When the TiF6³⁻ ion in water solution (octahedral, S = 1/2) is calculated with B3LYP-D4/C-PCM with 12 explicit outer waters, the average titanium–fluorine bond length is 1.999 angstrom, the H-bond count with outer waters (solute as donor) is 0.00 and the no. of H-bonds accepted from outer H₂O is 10. When aqueous [TiF(H2O)5]³⁺ (octahedral, singlet) is calculated with B3LYP-D4/C-PCM with 12 explicit outer waters, the average titanium–fluorine bond length is 1.793 angstrom, the average Ti–OH₂ bond length is 1.983 angstrom, the H-bond count with outer waters (solute as donor) is 10 and the no. of H-bonds accepted from outer H₂O is 0.00. We ran B3LYP-D4/C-PCM with 12 explicit outer waters on [TiF6]²⁻(aq) (singlet with an octahedral ligand arrangement) and found that its average titanium–fluorine bond length is 1.881 angstrom, its H-bond count with outer waters (solute as donor) is 0.00 and its no. of H-bonds accepted from outer H₂O is 8.